Simulation summary

GGA-PBEsol gives N$_{Zn}$[0] in NTi$_3$Zn in P6$_3$/mmc, No. 194 (relative to the pure elements, supercell of 30 atoms) a formation energy of 0.47 eV.